DFT results

| Compound | System | Method | Remark | net Nb gain per ALD cycle at a substrate temperature of 400 °C [atoms/nm²] | net Si gain per ALD cycle at a substrate temperature of 400 °C [atoms/nm²] |
|---|---|---|---|---|---|
| thermal NbSi2 ALD on Si-terminated NbSi2(10-12) with Nb(N(CH3)2)5 as the niobium precursor and SiH4 as the subsequent co-reactant | doses: 10 Pa for 2 s then 100 Pa for 10 s, with 5 s purges | a mean-field microkinetic model on optB88-vdW//rev-vdW-DF2 (worse than guessing on published processes) | this model missed its lab check; growth from the precursor alone may be false; the model has no sink for the precursor's carbon, so any that stays limits growth; saturation is unsure, as dense layers rebuild the surface; no growth of NbSi2, with solid SiC favoured; that may be false, as this functional puts deposition too far uphill; the precursor alone deposits more if its residues can form a compound; not yet steady | 0.032 | 0.064 |